Calculated properties

Ordered Be-for-Mo substitution (1 per 16 Mo sites) in molybdenum (Mo) in Im3̄m, no. 229 (Mo₁₅Be cell in Pm-3m, no net charge) was studied in r2SCAN (remark: good to about 1 Å³), where its volume change per Be atom relative to the pure host equals -5.1 Å^3.